First-principles data

Within HSE06, the Hf_Al–O_i pair in α-Al2O3 in R-3c (ground-state configuration in each charge state) (remark: not checked against measurements) is found to have a thermodynamic transition level ε(+1/-1) relative to the valence band maximum at a hydrostatic volumetric strain of -1.5% of 3.411 eV, a thermodynamic transition level ε(+1/-1) relative to the valence band maximum at a hydrostatic volumetric strain of +1.5% of 3.436 eV, a defect level E(+1/-1) − E_v, (001) biaxial strain of -2% of 3.302 eV, a defect level E(+1/-1) − E_v, (001) biaxial strain of +2% of 3.298 eV, an ε(+1/-1) − E_VBM for the lowest-energy orientation under [100] uniaxial stress at -1% strain of 3.445 eV and an ε(+1/-1) − E_VBM for the lowest-energy orientation under [100] uniaxial stress at +1% strain of 3.445 eV. The Ba_Hf–S_O pair in m-HfO2 (ground-state configuration in each charge state) was studied in HSE06 (remark: its two charges lie on unlike sites or axes; not checked against measurements), where its thermodynamic transition level ε(0/-2) relative to the valence band maximum at a hydrostatic volumetric strain of -1.5% equals 2.801 eV, its thermodynamic transition level ε(0/-2) relative to the valence band maximum at a hydrostatic volumetric strain of +1.5% equals 2.747 eV, its defect level E(0/-2) − E_v, (001) biaxial strain of -2% equals 3.016 eV, its defect level E(0/-2) − E_v, (001) biaxial strain of +2% equals 2.603 eV, its CTL (0/-2) referenced to the valence band edge at -1% strain, uniaxial loading along [100] equals 2.789 eV and its CTL (0/-2) referenced to the valence band edge at +1% strain, uniaxial loading along [100] equals 2.753 eV.